Simulation summary

crystal  space group  theory  result
monoclinic BaNaBS3  C2/m, #12  r2SCAN shifted to the HSE06 gap  RI (long-wavelength limit) 2.08; ε_inf 4.31; RI at 589 nm 2.15; Δn (long-wavelength limit) 0.230; Δn at 589 nm 0.271; Abbe number 19
monoclinic Bi2AgF8  C2/m, #12  r2SCAN  mean atomic volume 14 Å³/atom
Sr2Pd6Ge3  P-62m  r2SCAN  formation energy per atom -0.6 eV/atom
tetragonal CoMgY2C  P4/mmm, #123  r2SCAN  ε1 at 633 nm -2.0; imaginary permittivity ε″ at 633 nm 17
trigonal Zr6CN2  P-31m, #162  r2SCAN  plasma frequency ωp 2.96 eV; r.m.s. Fermi speed 3.33 ×10⁵ m/s; ρ0 × λ 20.6 ×10⁻¹⁶ Ω m²; minimum plasma energy ħω_p 2.92 eV; maximum plasma frequency 3.03 eV; product of bulk resistivity and mean free path (ρ0λ) along the optimal axis 19.0 ×10⁻¹⁶ Ω m²
cubic WVNb2  Fm-3m, #225  r2SCAN  calculated band gap with SOC 0.00 eV
La2MgPd3Sb4  P-4m2  r2SCAN  unscreened Drude ħω_p 3.12 eV; smallest principal Drude plasma energy ħω_p 1.03 eV; lowest volume plasmon energy Ep 13.61 eV; solar absorptance αs (opaque) 50 %; T_vis of a 10 nm film 26 %; width of the hyperbolic frequency range 0.12 eV
tetragonal Li2CeCmMo4O16  P-4, #81  r2SCAN+U  mean atomic volume 13 Å³/atom
tetragonal PdRu3Y4  P4/mmm, #123  r2SCAN  plasma frequency ωp 5.25 eV; r.m.s. Fermi speed 6.71 ×10⁵ m/s; ρ0 × λ 12.9 ×10⁻¹⁶ Ω m²; minimum plasma energy ħω_p 5.12 eV; maximum plasma frequency 5.49 eV; product of bulk resistivity and mean free path (ρ0λ) along the optimal axis 11.6 ×10⁻¹⁶ Ω m²
orthorhombic Sn2BaO3  Pca21, #29  r2SCAN+rVV10  hole density-of-states effective mass 3.9 m_0; NV (300 K) 1.9e+20 cm⁻³; energy separation between the two highest valence bands 0.00 eV
tetragonal ZnLaCa2  I4/mmm, #139  r2SCAN  unscreened Drude ħω_p 2.24 eV; lowest volume plasmon energy Ep 10.37 eV; plasmonic figure of merit −ε′/ε″ at 633 nm 0.80; solar absorptance αs (opaque) 37 %; T_vis of a 10 nm film 43 %; width of the hyperbolic frequency range 0.00 eV
tetragonal In2CuAsSe2  I-4m2, #119  r2SCAN+rVV10  imaginary part of the interband dielectric function at 0.5 eV 3.4; imaginary part of the interband dielectric function at 0.75 eV 3.0; imaginary part of the interband dielectric function at 1 eV 3.0; imaginary part of the interband dielectric function at 1.25 eV 3.9; imaginary part of the interband dielectric function at 1.5 eV 6.0; imaginary part of the interband dielectric function at 2 eV 4.4
tetragonal GaV2Ta  P4/mmm, #123  r2SCAN  L* value 80; a* -3; yellowness (b*) 10; colour coordinate C* (CIELAB) 10
tetragonal Al5CuSe8  P-42m, #111  r2SCAN  mh (∥ ab) 1.0 m_0
Rb3Sr2RhO6  C2/m  r2SCAN  saturation magnetic polarisation Js 0.11 T
orthorhombic InHg2RbTe4  I222, #23  r2SCAN+rVV10  electron band mass 0.26 m_0